[r2SCAN+rVV10] amorphous SiO₂ surface model (OH coverage = 4.1 nm⁻²), band of the O-H stretch of hydrogen-bonded OH bonded to Si (the highest in wavenumber of 3 such; one mode per cell) at the reacting site before the step O-H* + HfCl4 → O-HfCl3* + HCl, 1.5 nm² cell (remark: one small patch, and a learned potential made the glass): mean length of the stretching bonds = 0.968 Å, Cartesian force constant between the bond's two atoms (along the bond) = 46.8 eV/Å², hydrogen-bond length from H to O = 2.03 Å
[rev-vdW-DF2] NH₂/H-terminated Si(100)-(2×1) (one of each per dimer, all NH₂ on the same side of the dimer row), band of the Si-N stretch of NH2 bonded to Si (mixed with the motion of the slab's own bonds; one mode per cell) at the reacting site before the step N-H* + SiMe3(NMe2) → N-SiMe3* + HNMe2, 1.2 nm² cell: mean length of the stretching bonds = 1.758 Å